Computed values

| Formula | Symmetry | System | Method | Frequency below which heat is carried (50%) [cm-1] | Frequency below which heat is carried (90%) [cm-1] |
|---|---|---|---|---|---|
| MgAg$_{5}$SbO$_{6}$ | P$\bar{3}$1c, No. 163 | at 600 K | DFT-r2SCAN | 67 | 381 |
| Ba2CaTeO6 | Fm-3m | at 600 K | DFT-r2SCAN | 79 | 291 |
| La(CN2)Br | P21/m | at 600 K | DFT-r2SCAN | 64 | 143 |
| AlIrRuHf | F$\bar{4}$3m, No. 216 | at 300 K | DFT-r2SCAN | 78 | 153 |